Computed values

Y2Rh3Si (space group R-3m)
functional: HSE06 hybrid DFT
density of states within about 0.2 eV of the Fermi level: 0.407 states/eV per atom

Mg<sub>3</sub>Pt<sub>2</sub>Au (space group #123), -0.75% (110) biaxial strain
functional: DFT (PBEsol)
lowest optical phonon at the zone centre (negative if imaginary): 61.93 cm⁻¹

CrGa<sub>2</sub>S<sub>4</sub> (space group #164), +0.75% (0001) biaxial strain
functional: HSE06 hybrid DFT
largest spin moment on one atom: 3.691 μB

HfNiP (space group P-6m2), +2.4% biaxial strain in the (0001) plane
functional: r²SCAN+SOC
volume: 14.7 Å³/atom

AuAg<sub>3</sub>In<sub>2</sub> (space group #6)
functional: SevenNet-l3i5 (machine-learned potential)
lowest optical phonon at the zone centre (negative if imaginary): 44.53 cm⁻¹

CoGa2 (space group P4/mmm)
functional: DFT (PBEsol)
elastic Debye temperature: 418.1 K

AuSn (space group #63)
functional: r²SCAN-L
remark: doubtful: it includes the strain energy of another functional's geometry
energy relative to the P63/mmc structure: 28.61 meV/atom

Pb<sub>4</sub>S<sub>3</sub>Se (space group #160)
functional: r2SCAN meta-GGA
mean electron mass: 0.65 m_e

MgCd<sub>3</sub>Se<sub>4</sub> (space group #25)
functional: CAM-B3LYP
calculated band gap: 4.49 eV

HfH<sub>2</sub>Se<sub>2</sub> (space group #12)
functional: r²SCAN+D3(BJ)
volume: 21.2 Å³/atom

AgCu<sub>2</sub>SbS<sub>4</sub> (space group #121)
functional: DFT (PBEsol)
shear modulus (Hill average): 22.24 GPa
Young's modulus (Hill average): 60.72 GPa
elastic constant C11: 93.68 GPa
elastic constant C12: 67.60 GPa
elastic constant C13: 65.33 GPa
elastic constant C33: 92.19 GPa

BaPt<sub>2</sub>As (space group #122)
functional: r2SCAN meta-GGA
volume: 27.6 Å³/atom

In2Al2PSb3 (space group R3m), -3% biaxial strain in the (0001) plane
functional: r2SCAN meta-GGA
volume: 28.5 Å³/atom

SrTiPt2In (space group I-4m2), on the lattice of SrTiPt2Al
functional: rVV10
calculated band gap: 0.00 eV

MgZn4SSe4 (space group I-4m2), +1% uniaxial strain along [001]
functional: vdW-DF3-opt2
calculated band gap: 1.43 eV

CsAlS<sub>2</sub> (space group #15)
functional: DFT (PBEsol)
mean electron mass: 0.32 m_e